DFT results

GaSiGe2 [P1, #1], P1-ordered, unlike-pair fraction 62% / MS2 (remark: doubtful) / electronic DOS in a window of about ±0.4 eV centered on the Fermi energy: 0.329 states/eV per atom